Simulation summary

We ran PBE0@PBE on hafnium(IV) silicate in Cmmm and found that its computed electronic band gap is 4.5 eV. Experimentally, HfSiO4 (amorphous) has a band gap of 6.0 eV.
We ran DFT-PBEsol on an isolated sheet of Nb1 S6 W2 (biaxial in-plane strain ε = -2%) and found that its computed electronic band gap is 0.0 eV.
When bismuth(III) oxybromide in Pnma (under biaxial strain of +2.25% in the (001) plane) is calculated with HSEsol, the computed electronic band gap is 3.6 eV. Experiment gives unstrained BiOBr (P4/nmm) a band gap of 2.75 eV.
We ran PBE0 on ordered Ge₀.₃₇₅Si₀.₆₂₅ in Cm (uniaxial strain ∥ [100]: +3%) and found that its computed electronic band gap is 1.5 eV.